Simulation summary

With r2SCAN meta-GGA, we obtain for WFeP (Pnma, #62) a largest sphere-integrated spin magnetic moment of 0.17 μ_B and an energy of the most stable non-altermagnetic spin configuration with respect to the most stable altermagnetic one of -2.2 meV per magnetic atom.

Calculations on VCo5Ir6 (Immm, #71) with r2SCAN meta-GGA yield a largest sphere-integrated spin magnetic moment of 2.14 μ_B.